Simulation summary

Ca5As3H (P6_3/mcm), -1% (0001) biaxial strain
functional: MACE-MPA-0+D3(BJ) (machine-learned potential)
energy relative to the unstrained cell: 2.065 meV/atom
mean in-plane stress, positive in tension: -1.503 GPa

C15 YIr2, -0.5% (001) biaxial strain
functional: MACE-MPA-0 (machine-learned potential)
energy relative to the unstrained cell: 0.770 meV/atom
mean in-plane stress, positive in tension: -1.370 GPa